- wurtzite Al0.75Sc0.25N with Y on 16.7% of the cation sites, (0001) film at -3% biaxial strain, one quasi-random Al28Sc12Y8N48 cell, single domain: DFT (LDA) (remark: not checked against measurements) elastic constant C11 268 GPa, elastic constant C12 157 GPa, elastic constant C13 137 GPa, elastic constant C33 232 GPa, elastic constant C44 63 GPa
- decomposition step of surface-bound cyclic CH2CH2CH2CH2CH2CH to cyclic CH2CH2CH2CH2CHCH plus adsorbed H on Mo(110): rev-vdW-DF2 (remark: not checked against measurements) reaction energy (each species adsorbed separately) -0.76 eV
- monoclinic HfO2 (space group P2_1/c, #14), pair made of a lanthanum-for-hafnium substitution and a vacancy on the oxygen sublattice, charge +2, spin 1/2, on the O site with 3 Hf at a mean 2.08 Å, about C1 symmetry, nucleus: Hf with 7 O at 2.04 to 2.21 Å, 2.19 Å from the atom with the most spin: DFT-HSE06 (remark: the isotropic part lacks core polarization) isotropic ¹⁷⁷Hf hyperfine coupling a -14.3 MHz, axial ¹⁷⁷Hf hyperfine coupling b (A∥ = a + 2b) -0.72 MHz
- Mo at the Σ3 (111)[1-10] symmetric tilt grain boundary (coherent twin) in fcc Cu, substituting for Cu, 3.01 solute atoms per nm²: DFT-r2SCAN (remark: the solute's site lies off the boundary plane) shortest Mo-Cu distance 2.53 Å, Bader charge of the Mo solute 0.53 e, expansion normal to the boundary, relative to the clean one 0.10 Å
- Zr-Pt-Ga compound ZrPtGa (space group P-62m, #189), after r2SCAN structural relaxation: LAK + Boltzmann transport with a constant relaxation time (remark: the same calculation in r2SCAN missed its lab check on Hall coefficients for a constant mean free path; so anisotropic that a polycrystal's value can lie far from the mean; numerically unsure, as it hardly conducts in one direction) ordinary weak-field Hall coefficient at 295 K (negative if electron-like) (field along a) 2.92 ×10⁻¹⁰ m³/C, ordinary weak-field Hall coefficient at 295 K (negative if electron-like) (field along c) -30.9 ×10⁻¹⁰ m³/C, ordinary weak-field Hall coefficient at 295 K (negative if electron-like) (averaged over directions) -8.36 ×10⁻¹⁰ m³/C
- Ru(0001), with a quarter layer of O in hcp hollows (2×2), Ru atom (bonded to 10 C) of intact adsorbed (2,4-dimethylpentadienyl)(ethylcyclopentadienyl)ruthenium, coverage 0.99 per nm²: RPBE ΔSCF on r2SCAN+rVV10 geometries (remark: not checked against measurements; less sure for a transition metal in a compound) core-level Ru 3d5/2 binding-energy shift (relative to Ru bonded to 10 C in gaseous Ru(EtCp)(dmpd), after adding the adsorbate-free surface's work function) 0.08 eV
- an O vacancy near the interface of amorphous Al2O3 on amorphous InGaZnO4, 6.6 Å into the amorphous InGaZnO4 from interface 2, at a site bonded to 2 Ga + 1 In + 1 Zn, Fermi level at the VBM of amorphous InGaZnO4, against O2 molecules: DFT-HSE06 (remark: one site in one model; includes a wider rearrangement of the stack; not converged with the cell's size; not checked against measurements) formation energy (charge +1) 0.71 eV, formation energy (charge 0) 2.96 eV
- added Ir atom in organosilicate glass (SiCOH), methyl-to-silicon ratio 2:3, energetically preferred site of each cell, arithmetic mean over cells: PBEsol on r2SCAN geometries (remark: not checked against measurements; the glass is a bond-switching model; inside a band) transition level above valence band (+2/+1) -0.68 eV
- 2H-AlN, pair made of an yttrium-for-aluminum substitution and a vacancy on the aluminum sublattice, spin state with total moment 3 μB for defect charge 0 and 2 μB for defect charge -1: DD-r2SCAN (remark: the spin is unsure; from an extrapolated curve; such barriers missed their lab check, and real ones can be far lower) classical capture barrier from the configuration-coordinate curves (hole capture at charge -1) 1.32 eV
- tetragonal P42/nmc Hf0.5Zr0.5O2 with Ce substituting 9.38% of the cations, fully relaxed Zr15Hf14Ce3O64 supercell, one special quasi-random structure: DFT (LDA) (remark: the same calculation in r2SCAN+rVV10 missed its lab check; functionals disagree widely) mean static permittivity (at fixed strain) 41.3, lowest principal static permittivity (at fixed strain) 23.8, middle principal static permittivity (at fixed strain) 42.1, highest principal static permittivity (at fixed strain) 57.9
- Y-doped m-ZrO2 (P21/c), 6.25 cat% Y, with 1.56% compensating O vacancies, in-plane cell vectors of the polar phase's (111) plane scaled by +3% biaxial strain, own orientation of lowest energy, one special quasi-random Zr30Y2O63 cell: DFT-r2SCAN (remark: not checked against measurements) shortest edge of the pseudocubic cell 5.043 Å, middle edge of the pseudocubic cell 5.204 Å, longest edge of the pseudocubic cell 5.375 Å
- O vacancy in the vicinity of the a-InGaZn4O7/a-HfO2 interface, distance to interface 1 = 0.2 Å, in a-HfO2, nearest neighbors 2 × Hf, 1 × Zn: DFT-HSE06 (remark: one site in one model; the defect moves or rebonds away from this site) net spin moment (charge state +2) 0.00 μB, shortest distance across the vacancy, Hf-Zn (charge state +2) 3.21 Å
- amorphous InGaZnO4, O atom (neighbours Zn at 1.96 Å (which has 3 O), In at 2.02 Å (5 O), In at 2.18 Å (6 O); 3.08 Å from the defect) at an O vacancy holding one H (charge +1; as H on metal; the missing O was bonded to 1 In and 3 Zn; nearest metals Zn at 1.9 Å, Zn at 2.0 Å, In at 2.0 Å, Zn at 2.8 Å and Zn at 3.3 Å): DFT-r2SCAN (remark: such values missed their lab check; a learned potential made the glass; includes a lasting rearrangement of the glass) quadrupole coupling C_Q of ¹⁷O 3.36 MHz, field-gradient asymmetry η 0.75
- three-N-backed Al dangling-bond trap near Si3N4 on polar-face Al0.25Ga0.75N, 0.7 Å into the Al0.25Ga0.75N from interface 1, the metal face, (0001), of Al0.25Ga0.75N against Si3N4, total charge +1, reaction: Al-H + H on an anion → bare Al + H2: DFT-HSE06 (remark: one path at one site in one model; not checked against measurements) forward barrier 1.09 eV, reverse barrier 0.19 eV, reaction energy (final less initial state) 0.90 eV
- hexagonal MoSi2(10-11) surface (Si-terminated) containing one B-on-Mo point defect at a depth of 1.7 Å, B displaced from the lattice site after relaxation: rev-vdW-DF2 height of B above the clean surface's top atoms -0.14 Å, displacement of B from the lattice site 2.05 Å, distance from B to the nearest Si 1.99 Å, Bader charge of B -1.46 e, largest displacement of a host atom 0.61 Å
- gas-phase ligand exchange between HfI4 and Si2H6 to form HfHI3 and SiH3SiH2I: r2SCAN-D4//ωB97X-D3(BJ) (remark: not checked against measurements; the saddle lies below the separated products) activation enthalpy at 298 K (from separated reactants, singlet path) 95.5 kJ/mol